Calculations on a neutral nickel self-interstitial in F6 Fr2 K1 Ni1 (I4/mmm) (cell size N$_{atoms}$ = 30) with DFT-PBEsol yield a max. displacement of host atoms of 0.484 Å.

Calculations on neutral oxygen at an interstitial site in La4 S1 Se1 Te2 (P2/m) (cell size N$_{atoms}$ = 32) with DFT (r2SCAN) yield a max. displacement of host atoms of 0.253 Å.

With DFT (r2SCAN), we obtain for a neutral Zn interstitial in Cr4ZnGaS8 (I-4m2) (28-atom cell) a max. displacement of host atoms of 1.712 Å.

Calculations on a neutral polonium antisite on the copper site in Cu1 O6 Po1 Ra2 (Fm$\bar{3}$m) (cell size N$_{atoms}$ = 40) with DFT (r2SCAN) yield a max. displacement of host atoms of 0.110 Å.